{"formula": "Y3Sc5O4", "sg": "C2", "xc": "GGA-PBEsol", "lowest optical phonon at the zone centre (negative if imaginary) [cm⁻¹]": 67.02}
{"formula": "RbBiS2", "sg": "R3m", "xc": "GGA-PBEsol", "lowest optical phonon at the zone centre (negative if imaginary) [cm⁻¹]": 53.51, "mean lattice thermal conductivity at 300 K [W/(m K)]": 1.851, "lattice thermal conductivity across the c axis at 300 K [W/(m K)]": 2.167, "lattice thermal conductivity along the c axis at 300 K [W/(m K)]": 1.219, "mean lattice thermal conductivity at 300 K with a single isotope of each element [W/(m K)]": 1.855}
{"formula": "Sr2CdCu", "sg": "R3m", "xc": "GGA-PBEsol", "lowest optical phonon at the zone centre (negative if imaginary) [cm⁻¹]": 70.06, "resistivity from phonons at 300 K (in the basal plane) [μΩ cm]": 17.66, "resistivity from phonons at 300 K (along c) [μΩ cm]": 18.45, "electron-phonon coupling constant λ": 0.251, "electrons' mean free path at 300 K [nm]": 10.39}
{"formula": "In3PSb2", "sg": "P3m1", "xc": "PET-OMat-S (machine-learned potential)", "lowest optical phonon at the zone centre (negative if imaginary) [cm⁻¹]": 27.01}
{"formula": "KHF", "sg": "C2/m", "xc": "GGA-PBEsol", "lowest optical phonon at the zone centre (negative if imaginary) [cm⁻¹]": 69.06, "mean electronic relative permittivity": 1.889, "long-wavelength refractive index (mean over directions)": 1.375}
{"formula": "Ti2ZrS4Se2", "sg": "P3m1", "case": "lattice fixed to that of Hf2ZrS4Se2", "xc": "rVV10", "lowest optical phonon at the zone centre (negative if imaginary) [cm⁻¹]": -103.6}
{"formula": "BaCaAgBi", "sg": "F-43m", "xc": "MACE-MPA-0 (machine-learned potential)", "lowest optical phonon at the zone centre (negative if imaginary) [cm⁻¹]": 61.01}
{"formula": "CsCl-type CoSi", "sg": "Pm-3m", "case": "-2.25% biaxial strain in the (001) plane, other dimensions held", "xc": "GGA-PBEsol", "lowest optical phonon at the zone centre (negative if imaginary) [cm⁻¹]": 310.8}
{"formula": "TiV2Si2C5", "sg": "P3m1", "xc": "HSE", "lowest optical phonon at the zone centre (negative if imaginary) [cm⁻¹]": 80.18}
{"formula": "C5N4", "sg": "R3c", "case": "0.5 GPa", "xc": "MACE-MPA-0+D3(BJ) (machine-learned potential)", "lowest optical phonon at the zone centre (negative if imaginary) [cm⁻¹]": 66.06}
{"formula": "TiNbCN", "sg": "R-3m", "xc": "GGA-PBEsol", "lowest optical phonon at the zone centre (negative if imaginary) [cm⁻¹]": 138.3, "resistivity from phonons at 300 K (in the basal plane) [μΩ cm]": 20.20, "resistivity from phonons at 300 K (along c) [μΩ cm]": 39.02, "electron-phonon coupling constant λ": 0.656, "electrons' mean free path at 300 K [nm]": 4.582}
{"formula": "Sr4Sc4In3Ga", "sg": "I4mm", "xc": "PET-OMat-S (machine-learned potential)", "lowest optical phonon at the zone centre (negative if imaginary) [cm⁻¹]": 59.95}